Compound	Space group	Case	measured	Method	Remark	Result
In₄N₂PAs	P1	oxygen atom occupying a nitrogen lattice site (ON) (site 1 of 2), 1 in every 8 substituted	-	MACE-MPA-0 (machine-learned potential)	-	energy of substitution -2.8 eV
Sn₃ZnO₄	Amm2	free-standing 2D crystal, 3-layer	-	HSE06+D3	-	mean distance to the closest neighbouring atom 2.092 Å; thickness t measured between outermost atomic centres 12.12 Å; average spacing between neighboring layers 4.907 Å
C49 TiSi2	Cmcm	(110) surface, 6.8 Å film	bulk TiSi2 (C49, Cmcm): band gap = 0 eV (metallic, no gap)	DFT (r2SCAN)	-	computed energy band gap 0.0 eV
Ni5Si2	P2/m	Pt substituting for Ni (11-fold site), 1 in 20	-	HISS	-	density of states within about 0.4 eV of the Fermi energy 0.266 states/eV per atom
Y₆As₂PS₃	P1̄	carbon atom occupying a sulfur lattice site (CS) (site 2 of 2), 1 in every 9 substituted	-	hybrid DFT (HSE06)	-	density of states within about 0.4 eV of the Fermi energy 0.230 states/eV per atom
HfNiGa	P-62m	(10-10) surface, 5.9 Å film	-	SG4	-	density of states within about 0.2 eV of the Fermi energy 1.032 states/eV per atom
KNa4I5	Immm	(100) surface, 4.6 Å film	-	TASK	-	valence band maximum below the vacuum level 6.1 eV
Sc₂CuGa₃	P3m1	(112̄0) surface plane, d_slab = 8.4 Å	-	hybrid DFT (HSE06)	-	density of states within about 0.2 eV of the Fermi energy 0.420 states/eV per atom
Hf₄MnFe₃	P4/mmm	-	-	PBEsol+DMFT	-	maximum PM-phase persistent d-shell moment 0.519 μ_B; largest instantaneous d-shell magnetic moment 1.895 μ_B; quasiparticle mass enhancement 1.439
Ta3TiV6W2	R3m	-	-	r2SCAN+SOC	doubtful: it includes the strain energy of another functional's geometry	enthalpy of mixing ΔH_mix from the R3̄m end members Ta₂V₃W and Ti₂V₃W 0.657 meV atom⁻¹
MgYCuP₂	P3m1	-	-	DFT (r2SCAN)	-	directionally averaged hole effective mass (harmonic mean) 0.277 m0
SnGe2	Cm	As substituting for Ge (site 6 of 8), 1 in 24	-	BLYP	-	density of states within about 0.4 eV of the Fermi energy 0.184 states/eV per atom
ordered Hf₀.₅Zr₀.₅O₂	Pmn2₁	-	-	r2SCAN+rVV10	-	strong optical absorption onset E_onset at 10 μm⁻¹ 5.312 eV; spectral reflectance at 589 nm 16.77 %; 589 nm refractive index 2.387; extinction coefficient at 589 nm 0.000; 193 nm refractive index 3.199; extinction coefficient at 193 nm 0.927
ordered Ge₀.₉₃₇₅Si₀.₀₆₂₅	Cm	neutral silicon on the germanium site (SiGe) (site 14 of 15), 64-atom supercell	-	HISS	-	computed width of the largest electronic gap close to E_F 1.004 eV; computed ε(lowest unoccupied) − ε(highest occupied) 1.004 eV
Nb₅Mo₄Cu	P4/mmm	-	-	DFT (PBEsol)	-	C33 339.8 GPa; C44 65.75 GPa; Voigt-Reuss-Hill Poisson ratio ν_VRH 0.338; polycrystalline longitudinal sound velocity 5.858 km s⁻¹; transverse wave speed c_T in a polycrystalline solid 2.899 km s⁻¹; Debye temperature from elastic wave velocities 384.6 K
Ba2Ag4Ga3Al	C222	neutral Ag vacancy (site 1 of 3), 30-atom cell, from the pure elements	-	r2SCAN+SOC	doubtful: it includes the strain energy of another functional's geometry	defect formation enthalpy ΔH_f 0.8 eV